We ran r²SCAN on an interstitial Ti atom (Ti<sub>i</sub>) in elemental silicon-I (global-minimum configuration found for each charge state) and found that its elastic dipole P at charge +1, Fermi level at the valence band maximum, with P<sub>ij</sub> = P δ<sub>ij</sub> (positive for expansion of the host) is 5.3 eV.
We ran PBEsol on HSE06 geometries on an interstitial Ta atom (Ta<sub>i</sub>) in beta-trisilicon tetranitride (charge 0, spin 1/2, about S6 symmetry, nucleus: Si with 4 N at 1.72 to 1.74 Å, 4.55 Å from the atom with the most spin, mean of 6 alike) and found that its N↑ − N↓ in the atom's Voronoi cell is 0.001 electrons.
When the gas-phase electron-impact dissociative ionization e + CF<sub>2</sub>ClCF<sub>2</sub>Cl → CF<sub>2</sub>Cl⁺ + CF<sub>2</sub>Cl + 2e (parent molecule: 1,2-dichlorotetrafluoroethane) is calculated with r2SCAN-D4//ωB97X-D3(BJ), the thermochemical threshold at 0 K is 11.96 eV.
We ran r²SCAN on heavily boron-doped silicon (Fd-3m, 3.12% of sites substituted, 1.5×10²¹ cm⁻³) (periodically doped with neutral impurities, r2SCAN cell parameters from before doping, excluding SOC) (remark: the same calculation in HSE06 missed its lab check) and found that its calculated hole-induced band gap change in the pristine host (jellium model, equal carrier density) is 0.032 eV, its Drude effective mass of the pure host with as many valence-band holes on a homogeneous negative background is 0.396 mₑ and its unscreened plasma energy of the undoped host at the same hole concentration with a jellium background is 2.32 eV.
We ran PBE0-D3(BJ)//ωB97X-D3(BJ) on dissociative electron capture by gaseous Hf(CF<sub>3</sub>)Cl<sub>3</sub> to form the HfCl<sub>3</sub>⁻ anion and neutral CF<sub>3</sub> (remark: not checked against measurements) and found that its thermochemical threshold at 0 K is 1.81 eV.
We ran ωB97M-V without VV10//ωB97X-D3(BJ) on gaseous BH2(NEt2) (name: (diethylamino)borane) (remark: not checked against measurements) and found that its mean static electronic polarizability ⟨α⟩ is 11.3 Å^3.
We ran ωB97X-D3(BJ) on gaseous Si(tBu)F2⁻ (singlet, anion of: (tert-butyl)difluorosilicon) and found that its Hirshfeld charge of the silicon atom is -0.05 e, its total Hirshfeld charge of the C(CH₃)₃ moiety is -0.38 e and its Hirshfeld charge per F atom is -0.28 e.
We ran r²SCAN on Se incorporated on the O sublattice (Se<sub>O</sub>) in monoclinic indium gallium zinc oxide (space group No. 10) (Ga and Zn ordered in rows, charge 0, on the O site with 1 Ga at 1.94 Å and 3 In at 2.21 to 2.23 Å, atom: O with 2 Ga at 1.90 to 1.92 Å and 2 Zn at 2.05 Å, 4.2 Å from the defect) and found that its ground-state Bader charge of O is -1.31 e and its Δq<sub>Bader</sub>(O) relative to the pristine bulk is -0.01 e.
We ran DD-r2SCAN on Cr on Si's site in α-quartz SiO2 (space group P3221) (in its lowest form at each charge) (remark: not checked against measurements) and found that its V<sub>rel</sub> (q = 0) is 6.0 Å^3.
When the gas-phase protolysis TiF4 + (CH3)3CNH2 → Ti((CH3)3CNH)F3 + HF is calculated with ωB97X-D3(BJ), the entropy change of the reaction at 298 K and 1 bar is -11.6 J/(mol K) and the ZPE correction to ΔH<sub>rxn</sub> is -9.6 kJ/mol.
When the reaction SiMe(NMe2)3 → SiMe(NMe2)2* + NMe2* (SiMe(NMe2)3 = tris(dimethylamino)(methyl)silane) on amorphous HfO2 with 6.7 OH per nm² (1.19 nm² cell) is calculated with ωB97M-V//r2SCAN+rVV10 (remark: r2SCAN+rVV10 missed its lab check on barriers; one patch of a glass that a learned potential made), the reaction barrier from the adsorbed state is 1.51 eV and the ΔE<sub>TS</sub> (vs. separated reactants) is 0.27 eV.
When an N atom (bonded to 3 C, and to Al of the surface) of intact adsorbed NMe3 on amorphous Al2O3 with 7.2 OH per nm² (coverage 0.90 per nm²) is calculated with r2SCAN ΔSCF on r2SCAN+rVV10 geometries (remark: not checked against measurements; one small patch, and a learned potential made the glass; the surface is metastable, as it has a lower form), the core-level N 1s binding-energy shift (relative to N bonded to 3 C in gaseous NMe3) is 1.00 eV, the initial-state part of the N 1s shift (relative to N bonded to 3 C in gaseous NMe3) is 2.15 eV and the final-state (screening) part of the N 1s shift (relative to N bonded to 3 C in gaseous NMe3) is -1.15 eV.